crystal & space group & case & functional & result & lab value \\
\hline
tetragonal Ti2Ba25Cs2O28 & #99 & - & r2SCAN+rVV10 & calculated density 5.18 g cm⁻³; E_coh 5.35 eV per atom & - \\
PdHf7Ge16O48 & P2 & - & r2SCAN & calculated density 5.48 g cm⁻³; energy relative to competing phases 87 meV/atom; E_coh 5.68 eV per atom & - \\
hcp Al & - & - & r2SCAN & calculated density 2.80 g cm⁻³; energy relative to competing phases 39 meV/atom; E_coh 3.55 eV per atom; N(EF) 0.39 per eV per atom & Al (fcc, Fm-3m): density 2.7 g/cm³, cohesive energy 3.39 eV per atom \\
Zr3Sn & P4/mmm & no spin & r2SCAN & calculated density 7.07 g cm⁻³; E_coh 5.44 eV per atom; N(EF) 1.013 per eV per atom & - \\
triclinic MoMgO4 & #2 & - & r2SCAN+rVV10 & calculated density 3.60 g cm⁻³; energy relative to competing phases 20 meV/atom; E_coh 5.71 eV per atom & - \\
monoclinic TaCsO3 & #14 & - & r2SCAN+rVV10 & calculated density 6.47 g cm⁻³; energy relative to competing phases 6 meV/atom; E_coh 6.42 eV per atom & - \\
LiBN & Immm & - & r2SCAN+rVV10 & calculated density 1.93 g cm⁻³; energy relative to competing phases 115 meV/atom; E_coh 5.12 eV per atom; N(EF) 0.05 per eV per atom & - \\
tetragonal ordered Mg0.8Cd0.2O & #87 & - & r2SCAN & calculated density 4.73 g cm⁻³; energy relative to competing phases 69 meV/atom; E_coh 4.77 eV per atom & - \\
hexagonal Pt2W2C & #194 & - & r2SCAN & calculated density 18.92 g cm⁻³; energy relative to competing phases 86 meV/atom; E_coh 7.18 eV per atom; N(EF) 0.56 per eV per atom & - \\
monoclinic LiCa3ZnP3O12 & #9 & - & r2SCAN & calculated density 3.30 g cm⁻³; energy relative to competing phases 28 meV/atom; E_coh 5.49 eV per atom & - \\
cubic Ga2Mo3N & #213 & - & r2SCAN & calculated density 9.28 g cm⁻³; energy relative to competing phases 165 meV/atom; E_coh 4.74 eV per atom; N(EF) 0.78 per eV per atom & - \\
Co3Ni2Pt & C2 & - & r2SCAN & calculated density 11.72 g cm⁻³; energy relative to competing phases 38 meV/atom; E_coh 4.91 eV per atom; N(EF) 0.59 per eV per atom & - \\
cubic ReLiO3 & #204 & - & r2SCAN & calculated density 7.82 g cm⁻³; energy relative to competing phases 99 meV/atom; E_coh 5.36 eV per atom; N(EF) 0.47 per eV per atom & - \\
Sr2AuO2Cl & R-3m & - & r2SCAN & calculated density 5.49 g cm⁻³; energy relative to competing phases -13 meV/atom; E_coh 4.65 eV per atom & - \\
rhombohedral Sr4O3F2 & #166 & - & r2SCAN & calculated density 4.78 g cm⁻³; energy relative to competing phases 46 meV/atom; E_coh 5.29 eV per atom & - \\
monoclinic AlPdTe4 & #10 & - & r2SCAN+rVV10 & calculated density 6.94 g cm⁻³; energy relative to competing phases 46 meV/atom; E_coh 3.38 eV per atom; N(EF) 0.35 per eV per atom & - \\
monoclinic Bi3AsO6 & #15 & - & r2SCAN & calculated density 7.98 g cm⁻³; E_coh 3.96 eV per atom & - \\
cubic W3TaC3 & #221 & - & r2SCAN & calculated density 15.78 g cm⁻³; energy relative to competing phases 225 meV/atom; E_coh 7.89 eV per atom; N(EF) 0.38 per eV per atom & - \\
GeAs & C2/m & - & r2SCAN & calculated density 4.74 g cm⁻³; energy relative to competing phases -11 meV/atom; E_coh 3.43 eV per atom & density 5.37 g/cm³ (SiAs type, directly measured density) \\
rhombohedral Ta15AuAg16O48 & #148 & - & r2SCANh & calculated density 9.34 g cm⁻³; energy relative to competing phases 30 meV/atom & - \\
monoclinic AuLa2Rb3S4 & #11 & - & r2SCAN & calculated density 4.38 g cm⁻³; energy relative to competing phases 24 meV/atom; E_coh 4.31 eV per atom & - \\
monoclinic Ba7Hf4O17 & #14 & - & r2SCAN+rVV10 & calculated density 7.31 g cm⁻³; energy relative to competing phases 31 meV/atom; E_coh 6.54 eV per atom & - \\
triclinic InLi3O3 & #1 & - & r2SCAN+rVV10 & calculated density 4.47 g cm⁻³; energy relative to competing phases 5 meV/atom; E_coh 4.29 eV per atom & InLi3O3 (P-3c1): density 4.4 g/cm³ (single crystal, X-ray density, X-ray diffraction) \\
tetragonal Pt2MnCr & #123 & - & r2SCAN & calculated density 14.25 g cm⁻³; energy relative to competing phases -23 meV/atom; E_coh 5.16 eV per atom; N(EF) 0.33 per eV per atom & - \\
orthorhombic NbCuSe2 & #61 & - & r2SCAN+rVV10 & calculated density 7.05 g cm⁻³; energy relative to competing phases 44 meV/atom; E_coh 4.78 eV per atom & - \\
Lu15W8MoO48 & P1 & - & HSEsol & calculated density 9.82 g cm⁻³; energy relative to competing phases 13 meV/atom & - \\
ScMgNb2Al3 & P-6m2 & - & r2SCAN & calculated density 4.46 g cm⁻³; energy relative to competing phases 86 meV/atom; E_coh 4.49 eV per atom; N(EF) 0.49 per eV per atom & - \\
SrCrO4 & Ia-3d & - & r2SCAN+rVV10 & calculated density 3.77 g cm⁻³; energy relative to competing phases 98 meV/atom; E_coh 5.34 eV per atom & SrCrO4 (P21/c): density 3.75 g/cm³ (powder) \\
monoclinic AlZn7Cu16YSi7Te32 & #8 & - & HSEsol & calculated density 5.76 g cm⁻³; energy relative to competing phases 29 meV/atom & - \\
Ga2AlGe3As3O18 & P312 & - & r2SCAN & calculated density 5.92 g cm⁻³; energy relative to competing phases 61 meV/atom; E_coh 4.75 eV per atom & - \\
Be2Ga2Al4O11 & C2/c & - & PBEsol & calculated density 4.32 g cm⁻³; energy relative to competing phases 86 meV/atom & - \\
hexagonal Ta2O5 & #191 & - & r2SCAN & calculated density 5.06 g cm⁻³; energy relative to competing phases 136 meV/atom; E_coh 7.26 eV per atom & Ta2O5 (rhombic): cohesive energy 7.1745 eV per atom (0 K); Ta2O5 (α, tetragonal): density 8.53 g/cm³ (X-ray) \\